Within r²SCAN, the (110) ZnGaAlO4 surface (space group Imma, #74) (remark: may be polar) is found to have a surface energy γ of 2.0 J/m².
The (210) surface of LiGaSi (space group F-43m) was studied in r²SCAN, where its surface energy γ equals 1.1 J/m².
The (20-1) surface of Ba5Bi2O2 (space group C2/m) was studied in r2SCAN+rVV10, where its surface energy γ equals 0.5 J/m².
Within r²SCAN, the (21-30) surface of Sc2Mn3Cu9As7 (space group P-6) is found to have a surface energy γ of 0.9 J/m².
Within r2SCAN+rVV10, the (-112) Bi4O7 surface (space group P-1, #2) (remark: perhaps lowered by a distortion) is found to have a surface energy γ of 0.8 J/m².
the (001) Ir3Zn2Si surface (space group Cmmm, #65) was studied in r²SCAN, where its surface energy γ equals 2.2 J/m².
the (221) CsCl-type strontia surface was studied in r²SCAN, where its surface energy γ equals 0.5 J/m².
Within r2SCAN+rVV10, the (201) surface of Tl8S3I2 (space group C2/m) (remark: perhaps lowered by a distortion) is found to have a surface energy γ of 0.2 J/m².
the (100) Y2SiSe surface (space group I41/amd, #141) was studied in r2SCAN+rVV10, where its surface energy γ equals 0.9 J/m².
the (001) PbI2Cl2 surface (space group C2/c, #15) was studied in r2SCAN+rVV10 (remark: perhaps lowered by a distortion), where its surface energy γ equals 0.1 J/m².
the (211) BaAg2SiS4 surface (space group I-42m, #121) was studied in r²SCAN, where its surface energy γ equals 0.5 J/m².
the (100) TlFeO3 surface (space group Pnma, #62) was studied in r2SCAN+U, where its surface energy γ equals 1.1 J/m².
Within r²SCAN, the (210) surface of Na2WO4 (space group Fd-3m) is found to have a surface energy γ of 0.6 J/m².
Within r²SCAN, the (11-20) Li2Pt surface (space group P6/mmm, #191) is found to have a surface energy γ of 0.9 J/m².
the (101) Ca2AlCrO5 surface (space group Ima2, #46) was studied in r²SCAN (remark: may be polar), where its surface energy γ equals 1.7 J/m².
Within r²SCAN, the (100) surface of Sr2CuTeO6 (space group I4/m) is found to have a surface energy γ of 1.2 J/m².
the (0001) Ba2Mg(CO3)3 surface (space group P31c, #159) was studied in r²SCAN, where its surface energy γ equals 0.6 J/m².
the (100) K3AuGe4 surface (space group Pmmn, #59) was studied in r²SCAN, where its surface energy γ equals 0.4 J/m².
Within r²SCAN, the (11-20) CaCu5-type lanthanum pentanickel surface (space group P6/mmm, #191) is found to have a surface energy γ of 1.9 J/m².
Within r²SCAN, the (211) antiperovskite Co3SnC surface is found to have a surface energy γ of 1.7 J/m².
Within r²SCAN, the (0001) Cs2Pd3 surface (space group R-3m, #166) is found to have a surface energy γ of 0.0 J/m².
The (110) surface of Y5Au2 (space group C2/c) was studied in r²SCAN, where its surface energy γ equals 1.2 J/m².
The (010) surface of Mn5Ga (space group Cmmm) was studied in r²SCAN, where its surface energy γ equals 1.6 J/m².
Within r²SCAN, the (110) antifluorite dirubidium selenide surface is found to have a surface energy γ of 0.2 J/m².